1. tetragonal PbB2Se4 [I422, no. 97], (100) surface plane, 7.4 Å thick: DFT (PBEsol) ionization potential 5.52 eV
2. orthorhombic rubidium antimonide (RbSb) [P2_12_12_1, no. 19], (001) surface plane, 12.7 Å thick: r2SCAN meta-GGA ionization potential 2.24 eV